Crystal, Case, Method, Remark, Result
a single Pd adatom at a close-packed step of Pt(100), -, transition-state theory on RPBE with r²SCAN+rVV10's prefactor, the same calculation in r2SCAN+rVV10 missed its lab check on barriers, terrace diffusion hop rate per path at 25 °C 2.0 s⁻¹; terrace diffusion hop rate per path at 100 °C 540 s⁻¹; terrace diffusion hop rate per path at 250 °C 320000 s⁻¹; terrace diffusion hop rate per path at 400 °C 1.1e+07 s⁻¹
bare (010) face of beta-Ga2O3, "C atom (bonded to H, O and 2 C) of intact adsorbed iPrOH, surface concentration Γ = 0.73 nm⁻²", HSE06 ΔSCF on r²SCAN+rVV10 geometries, "its lab check passed, but had no case like this; the surface is metastable, as it has a lower form", "C 1s core ionization energy (relative to the vacuum level of the surface with no adsorbate, calibrated using one experimental peak) 292.72 eV"
amorphous In-Zn-O with In:Zn = 1:1, "In atom (bonded to 5 O; 2.93 Å from the defect) at an O vacancy holding two H (charge +2; as one H on metal and a hydroxyl; the missing O was bonded to 3 In and 1 Zn; nearest metals Zn at 1.8 Å, In at 2.2 Å, In at 2.3 Å, In at 2.8 Å and In at 3.0 Å)", LAK on r²SCAN geometries, "such values missed their lab check, which had only other elements; a learned potential made the glass", ¹¹⁵In NQCC (C_Q) -75 MHz
"silicon–silicon bond cleavage of SiH3–SiH3 by F⁻ in water, modelling silicon", "4 additional explicit H₂O, etchant at 1 mol L⁻¹, associative reaction path", ωB97M-V/C-PCM//B3LYP-D4, "this method missed its lab check; rough, as its top isn't a saddle", Gibbs free energy of activation ΔG‡ at 25 °C for the greatest climb from the reactants or any previously reached minimum 81.4 kJ/mol; base-10 logarithm of the per-bond Eyring rate in s⁻¹ at 25 °C and an etchant concentration of 1 mol L⁻¹ -1.5
aqueous-phase oxidation of Ga(OH)2(H2O)-PH2 (a model cluster for GaP) with Cl2 at the Ga-P bond, "stepwise oxidative pathway, 1 M etchant, 3 added explicit waters", ωB97M-V/SMD//B3LYP-D4, "this method missed its lab check; the change with temperature is unreliable; rough, as its top isn't a saddle; the metal has fewer neighbors than in many solids, so may react far more easily than its film; the metal may hold too few waters; ωB97M-V's barriers on metals are below measured ones", Gibbs free energy of activation ΔG‡ at 80 °C for the greatest climb from the reactants or any previously reached minimum 12.0 kJ/mol; base-10 logarithm of the per-bond Eyring rate in s⁻¹ at 80 °C and an etchant concentration of 1 mol L⁻¹ 11.1
amorphous Ga-Zn oxide (Ga:Zn = 5:1), "O atom (bonded to 2 Ga and 1 Zn at 1.82 to 1.95 Å) (the higher in coupling of 2 such), defect-free, quenched sample 8", r2SCAN, such values missed their lab check; a learned potential made the glass, ¹⁷O quadrupolar coupling constant C_Q 5.46 MHz; quadrupolar asymmetry parameter ηQ 0.16
the gas-phase reaction Hf(MeCp)2(CH3)2 + Si(OH)(NH2)3 → Hf(OSi(NH2)3)(MeCp)2(CH3) + CH4, second reactant: a molecular model of a silanol on nitride; surface modeled: silicon nitride, ωB97X-D3(BJ), -, molar reaction entropy ΔrS at T = 298 K and p = 1 bar -48.1 J/(mol K); ΔZPE_rxn 0.8 kJ/mol
bare Rh(111), "ordered monolayer of the phosphonic acid C6H2F5O3P (R-PO(OH)2 → RPO3H* + ½ H2, R = pentafluorophenyl), 3.22 molecules per nm², 2 per cell", r²SCAN+rVV10 on rev-vdW-DF2 geometries, this kind of calculation missed its lab check; such changes were mostly too negative, work function change upon coating -0.43 eV